Calculated properties

[DFT-HSE06] CaCmV2O6 (Pc, No. 7): calculated smallest direct band-gap energy Eg,dir = 1.86 eV